Calculated properties

We ran rev-vdW-DF2 on the band of the rock of CH3 bonded to C (mixed with the C-C stretch of CH2 bonded to C and Si; C-C stretch of CH3 bonded to C; the higher in wavenumber of 2 such; one mode per cell) at the reacting site after the step Si-H* + Si(nPr)(OMe)3 → Si-Si(nPr)(OMe)2* + MeOH on Si(100)-(2×1)-H phase with all dimers doubly occupied as H–Si–Si–H (computational cell 1.2 nm² in area) (remark: the product may have lower forms) and found that its harmonic frequency is 885 1/cm.